DFT results

With PBEsol, we obtain for a (1 1 1) slab of RuMg2H6 (#225) (film 3.8 angstroms in thickness) an ionization potential of 5.35 eV.

With r2SCAN+SOC, we obtain for a (1 1 0) slab of MoSc3N4 (#13) (film 7.9 angstroms in thickness) an ionization potential of 2.68 eV.

Calculations on a (1 0 0) slab of CuCsS (#63) (film 10.5 angstroms in thickness) with optPBE-vdW yield an ionization potential of 2.44 eV.

Calculations on the (311) surface of diamond cubic Si (Fd-3m) (9.8 Å film, hydrogen-capped) with LDA yield an ionization potential of 5.09 eV.